{"compound": "adsorbed WCl5 on clean anatase-TiO2(101)", "system": "coverage 0.86 per nm², intact", "method": "HSE06-D3//r2SCAN+rVV10", "remark": "not checked against measurements", "adsorption energy, defined as E(adsorbate/surface) − E(surface) − E(free adsorbate) [eV]": -2.53}